Computed values

amorphous SiO₂ surface with an OH density of 4.1 nm⁻², reaction [C2H3O2]* + TiCl4 → Cl* + [C2H3O2]TiCl3 at a full inhibitor layer of acetic acid (bound by AcOH + OH* → C2H3O2* + H2O; 3.4 per nm²), A = 1.45 nm², P = 10 Pa by transition-state theory on HSE06-D3(BJ)//r²SCAN+rVV10 (remark: not checked against measurements; an unconfirmed saddle; one patch of a glass that a learned potential made; the separated products may be too high; the slab has a lower form; with estimated vibrations) → log₁₀ of the net reaction rate per surface site (s⁻¹) at 150 °C, side reactions ignored -7.5, log₁₀ of the net reaction rate per surface site (s⁻¹) at 250 °C, side reactions ignored -6.2, log₁₀ of the net reaction rate per surface site (s⁻¹) at 350 °C, side reactions ignored -5.2